Calculated properties

| formula | symmetry | functional | remark | result |
|---|---|---|---|---|
| LaLiO6Re2 | R3, no. 146 | HSE06 | - | largest atom-resolved magnetic moment 1.30 Bohr magnetons; magnetic polarization J 0.00 T; energy by which FM order is favored over the best competing order -363 meV per magnetic atom |
| Ba4O18Sn3Sr2Tc3 | P4/mbm, no. 127 | HSE06 | - | largest atom-resolved magnetic moment 1.64 Bohr magnetons; magnetic polarization J 0.00 T; energy by which FM order is favored over the best competing order -330 meV per magnetic atom |
| Rb5Li5CdMn4Se10 | Cm | r2SCAN+rVV10 | - | largest atom-resolved magnetic moment 4.18 Bohr magnetons; magnetic polarization J 0.00 T; energy by which FM order is favored over the best competing order -133 meV per magnetic atom |
| CuNa2O2 | Cmc2_1, no. 36 | HSE06 | the magnetic order is undecided | largest atom-resolved magnetic moment 0.68 Bohr magnetons; magnetic polarization J 0.19 T; energy by which FM order is favored over the best competing order 0.0 meV per magnetic atom |
| ErFe3N4 | Pmn2_1, no. 31 | r2SCAN | 4f moments left out | largest atom-resolved magnetic moment 3.12 Bohr magnetons; magnetic polarization J 0.00 T; abs(P(EF)) 0.00 % |
| CFe3Mn | Pm-3m, no. 221 | r2SCAN | - | largest atom-resolved magnetic moment 3.79 Bohr magnetons; magnetic polarization J 2.35 T; abs(P(EF)) 75 %; energy by which FM order is favored over the best competing order 25 meV per magnetic atom |
| Ba3K2Nb2O13Re2 | C2/m, no. 12 | r2SCAN | - | largest atom-resolved magnetic moment 1.13 Bohr magnetons; magnetic polarization J 0.00 T; energy by which FM order is favored over the best competing order -41 meV per magnetic atom |
| BiVO3 | P21/c | r2SCAN+U | - | largest atom-resolved magnetic moment 1.53 Bohr magnetons; energy by which FM order is favored over the best competing order -2 meV per magnetic atom |
| LaCmAu2 | P6_3/mmc, no. 194 | r2SCAN | the magnetic order is undecided | largest atom-resolved magnetic moment 6.90 Bohr magnetons; magnetic polarization J 0.00 T; abs(P(EF)) 0.00 %; energy by which FM order is favored over the best competing order -3 meV per magnetic atom |
| Sn3VO5 | Pmmn | r2SCAN+U+rVV10 | the magnetic order is undecided | largest atom-resolved magnetic moment 0.71 Bohr magnetons; magnetic polarization J 0.00 T; energy by which FM order is favored over the best competing order 0.0 meV per magnetic atom |
| CrGeTi | P-62m, no. 189 | PBEsol | - | largest atom-resolved magnetic moment 1.19 Bohr magnetons; magnetic polarization J 0.31 T; abs(P(EF)) 72 %; energy by which FM order is favored over the best competing order 29 meV per magnetic atom |
| Cu2Hg2O5Sn | C2/c, no. 15 | r2SCAN+rVV10 | - | largest atom-resolved magnetic moment 0.61 Bohr magnetons; magnetic polarization J 0.00 T; energy by which FM order is favored over the best competing order -37 meV per magnetic atom |
| Zr2Mn3Si | P63/mmc | r2SCAN | the magnetic order is undecided | largest atom-resolved magnetic moment 3.25 Bohr magnetons; magnetic polarization J 0.00 T; abs(P(EF)) 0.00 %; energy by which FM order is favored over the best competing order -46 meV per magnetic atom |
| Co3Cu2O4 | Pc, no. 7 | r2SCAN+U | - | largest atom-resolved magnetic moment 2.45 Bohr magnetons; magnetic polarization J 0.00 T; energy by which FM order is favored over the best competing order -61 meV per magnetic atom |
| Co2PtSb | I-4m2, no. 119 | r2SCAN | - | largest atom-resolved magnetic moment 1.73 Bohr magnetons; magnetic polarization J 0.63 T; abs(P(EF)) 17 %; energy by which FM order is favored over the best competing order 33.7 meV per magnetic atom |
| LaNi3O12Tc4 | Im-3, no. 204 | r2SCAN | - | largest atom-resolved magnetic moment 1.51 Bohr magnetons; magnetic polarization J 0.00 T; abs(P(EF)) 0.00 % |
| CrRhV4 | P4_2/mmc, no. 131 | r2SCAN | - | largest atom-resolved magnetic moment 1.67 Bohr magnetons; magnetic polarization J 0.08 T; abs(P(EF)) 19 %; energy by which FM order is favored over the best competing order 9 meV per magnetic atom |
| F7MoSe | P-3m1, no. 164 | r2SCAN+U+rVV10 | the magnetic order is undecided | largest atom-resolved magnetic moment 0.11 Bohr magnetons; magnetic polarization J 0.01 T; abs(P(EF)) 60 % |
| AsLa4O2 | C2/m, no. 12 | r2SCAN+rVV10 | - | largest atom-resolved magnetic moment 0.08 Bohr magnetons; magnetic polarization J 0.02 T; abs(P(EF)) 9 % |
| CCa3Mn | Pmmm, no. 47 | r2SCAN | - | largest atom-resolved magnetic moment 2.91 Bohr magnetons; magnetic polarization J 0.00 T; abs(P(EF)) 0.00 %; energy by which FM order is favored over the best competing order -74 meV per magnetic atom |
| Mn5Al2Si3 | P4/nmm | r2SCAN | - | largest atom-resolved magnetic moment 3.81 Bohr magnetons; magnetic polarization J 0.00 T; abs(P(EF)) 2 %; energy by which FM order is favored over the best competing order -30 meV per magnetic atom |
| MgMn2P4Rh2 | P2_1/m, no. 11 | r2SCAN+rVV10 | - | largest atom-resolved magnetic moment 3.79 Bohr magnetons; magnetic polarization J 0.27 T; abs(P(EF)) 17 %; energy by which FM order is favored over the best competing order -42 meV per magnetic atom |
| CHfV2 | I4/mmm, no. 139 | r2SCAN | - | largest atom-resolved magnetic moment 0.81 Bohr magnetons; magnetic polarization J 0.00 T; abs(P(EF)) 0.00 %; energy by which FM order is favored over the best competing order -34 meV per magnetic atom |
| FeN4Sr3Y | P2_1/m, no. 11 | r2SCAN | - | largest atom-resolved magnetic moment 2.18 Bohr magnetons; magnetic polarization J 0.00 T; energy by which FM order is favored over the best competing order -15 meV per magnetic atom |